Formula, Symmetry, System, Theory, Result
NdAuSn, P63mc, Sn-119 Mossbauer data, r2SCAN, isomer shift at Sn nuclei (CaSnO3 or SnO2 standard) 1.80 mm/s; quadrupole splitting ΔE_Q of Sn -0.66 mm/s; electric field gradient V_zz at Sn 7.96 ×10²¹ V/m²; EFG asymmetry parameter η at the Sn site 0.00
HfTaW14, Cmmm, -, r2SCAN, magnitude of C_Q(Ta) 328 MHz; highest NQR transition frequency for Ta 67.2 MHz